Calculated properties

Task: estimate the PBEsol ΔSCF on r²SCAN+rVV10 geometries result for a surface Cu atom (bonded to H and 9 Cu; level with the adsorbate-free surface's top heavy atom; one of 3 alike) beside the adsorbed product of the step SiHMe3 → SiMe3* + H* on clean Cu(111) (coverage 1.14 per nm²) (remark: its lab check passed, but had no case like this; the product may have lower forms).
Answer: core-level Cu 2p3/2 binding energy (from the Fermi level, calibrated to one measured line) 932.73 eV and core-level Cu 2p3/2 binding-energy shift (relative to the substrate's own line) -0.08 eV